Simulation summary

Q: What does r2SCAN+U give for orthorhombic FeLuMn2O9Sr2 in Pnma, orthorhombic (remark: the magnetic order is undecided)?
A: The maximum atomic magnetic moment μ_max is 3.72 Bohr magnetons, the saturation magnetization is 0.76 T, the Fermi-level spin polarization magnitude is 100 % and the ferromagnetic stabilization energy relative to the lowest competing magnetic order is 3 meV per magnetic atom.

Q: What does r2SCAN+U+rVV10 give for triclinic Fe2MgO12Si4 in P-1, triclinic?
A: The maximum atomic magnetic moment μ_max is 3.90 Bohr magnetons, the saturation magnetization is 0.00 T and the ferromagnetic stabilization energy relative to the lowest competing magnetic order is -2 meV per magnetic atom.